First-principles data

## diamond cubic Si [Fd-3m], diffusion of silicon-site bismuth via silicon vacancies, path: the lowest for long-range travel, charge -1
r2SCAN results
remark: a change of spin could lower the barrier; this method missed its lab check
activation volume for migration (positive when the barrier increases with pressure): -10.3 Å3
strain derivative of the migration barrier for biaxial strain in the (001) plane (tensile positive), minimum over orientations: 43 meV/%
dE_m/dε for in-plane biaxial strain, (001) plane (ε > 0 in tension, max. over orientations): 146 meV/%
lowest (signed) strain coefficient of the migration energy among orientations, under uniaxial tension along [110]: -31 meV/%
max. dE_m/dε over orientations (uniaxial stress ∥ [110], tensile ε > 0): 89 meV/%

## β-Ga2O3, diffusion of oxygen-site fluorine via oxygen vacancies, path: the lowest for long-range travel along one line, charge +3
r2SCAN results
remark: the pair may not be bound; a rival form or path lies close; not checked against measurements
activation volume for migration (positive when the barrier increases with pressure): -3.1 Å3
biaxial strain sensitivity of the activation energy for migration, (001) plane, tension positive: 83 meV/%
change in migration barrier per unit tensile strain, uniaxial stress along [100]: 115 meV/%

## fcc Au, N_i migration, path: the lowest for long-range travel
RPBE results
remark: the same calculation in PBEsol missed its lab check
activation volume for migration (positive when the barrier increases with pressure): -0.2 Å3
strain derivative of the migration barrier for biaxial strain in the (111) plane (tensile positive), minimum over orientations: -37 meV/%
dE_m/dε for in-plane biaxial strain, (111) plane (ε > 0 in tension, max. over orientations): 14 meV/%
change in migration barrier per unit tensile strain, uniaxial stress along [100]: 0 meV/%

## 4H-SiC, diffusion of silicon-site germanium via silicon vacancies, path: the lowest for long-range travel, charge 0
PBEsol results
remark: a rival form or path lies close; the pair may not be bound; not checked against measurements
activation volume for migration (positive when the barrier increases with pressure): 10.0 Å3

## α-Al2O3 [R-3c], In_i migration, path: the lowest for long-range travel along one line, charge +1
PBEsol results
remark: a rival form or path lies close; not checked against measurements
activation volume for migration (positive when the barrier increases with pressure): 2.5 Å3
biaxial strain sensitivity of the activation energy for migration, (001) plane, tension positive: -296 meV/%
lowest (signed) strain coefficient of the migration energy among orientations, under uniaxial tension along [100]: -152 meV/%
max. dE_m/dε over orientations (uniaxial stress ∥ [100], tensile ε > 0): -13 meV/%

## wurtzite ZnO [P63mc], Li migration by the vacancy mechanism, path: the lowest for long-range travel within one plane, on Zn's site, paired with a vacancy of Zn, charge -3
r2SCAN results
remark: the pair may not be bound; a rival form or path lies close; a loosely converged saddle; not checked against measurements
activation volume for migration (positive when the barrier increases with pressure): -4.3 Å3
biaxial strain sensitivity of the activation energy for migration, (001) plane, tension positive: 63 meV/%
lowest (signed) strain coefficient of the migration energy among orientations, under uniaxial tension along [100]: -19 meV/%
max. dE_m/dε over orientations (uniaxial stress ∥ [100], tensile ε > 0): 69 meV/%

## Ni [Fm-3m], diffusion of nickel-site copper via nickel vacancies, path: the lowest for long-range travel
PBEsol results
remark: a rival form or path lies close; the same calculation in RPBE missed its lab check
activation volume for migration (positive when the barrier increases with pressure): 1.6 Å3
strain derivative of the migration barrier for biaxial strain in the (111) plane (tensile positive), minimum over orientations: -32 meV/%
dE_m/dε for in-plane biaxial strain, (111) plane (ε > 0 in tension, max. over orientations): -32 meV/%
lowest (signed) strain coefficient of the migration energy among orientations, under uniaxial tension along [100]: -85 meV/%
max. dE_m/dε over orientations (uniaxial stress ∥ [100], tensile ε > 0): 38 meV/%

## C [Fd-3m], Co_i migration, path: the lowest for long-range travel, charge +1
r2SCAN results
remark: a rival form or path lies close; this method missed its lab check
activation volume for migration (positive when the barrier increases with pressure): 1.2 Å3
strain derivative of the migration barrier for biaxial strain in the (001) plane (tensile positive), minimum over orientations: -105 meV/%
dE_m/dε for in-plane biaxial strain, (001) plane (ε > 0 in tension, max. over orientations): 34 meV/%
lowest (signed) strain coefficient of the migration energy among orientations, under uniaxial tension along [110]: -132 meV/%
max. dE_m/dε over orientations (uniaxial stress ∥ [110], tensile ε > 0): 165 meV/%